DFT results

According to GGA-PBE, ScGa2AlO6 (R3) (on the lattice of ScIn2AlO6) has a bulk modulus B of 115 GPa.
At the PET-MAD-S 1.6 (machine-learned potential) level, TiZrMoSi6 (P2) shows a bulk modulus B of 153 GPa.